SnSi7Ge7C (space group R3m, #160) | MACE-MPA-0 (machine-learned potential) | bulk modulus B0: 65 GPa
AlBN2(010) slab (space group Pmc2_1, #26), 20.1 Å film | DFT-PBE | calculated bandgap: 2.11 eV
KRbHg7 (space group P3m1, #156) | MACE-MPA-0 (machine-learned potential) | average volume per atom: 33.3 Å^3/atom
Fe, (001) film, about 7 Å thick | DFT-PBE (remark: doubtful) | separation of the outermost nuclei along the surface normal: 5.655 Å
CuSn4 (space group Ccce, #68) | WC | bulk modulus B0: 61 GPa
WCo(11-20) slab (space group P-6m2, #187), 4.0 Å film | DFT-PBEsol | average nearest-neighbour interatomic distance: 2.442 Å | slab thickness d between the centres of the outermost atoms: 2.467 Å | minimum atomic pair distance r_min: 2.341 Å
delta-AuSn (space group P63/mmc), (10-10) surface, 15.0 Å film | PBE+D3(BJ) (remark: doubtful: it includes the strain energy of another functional's geometry) | surface energy σ: 0.93 J/m²
karelianite (V2O3), (0001) surface, 9.5 Å film | DFT-PBE | work function: 2.78 eV; vs experiment: V2O3 (R-3c): work function 4.9 eV (photoemission spectroscopy)
cubic Ag2O (space group Pn-3m), (111) surface, 8.3 Å film | LAK | ionisation energy: 5.29 eV
Al4Sb3As (space group P-43m, #215), substitutional Te impurity at the Sb site (TeSb), 1 in 12 | AM05 (remark: doubtful: it includes the strain energy of another functional's geometry) | substitution energy E_sub: 0.44 eV
K2PbP3 (space group R-3m, #166) | WC (remark: doubtful: it includes the strain energy of another functional's geometry) | mixing energy relative to KPb2 and KP2 in the Fd-3m structure: -2.627 meV atom⁻¹
LiCuHgI4 (space group P222, #16) | PET-OMat-S (machine-learned potential) | ΔHf: -0.64 eV per atom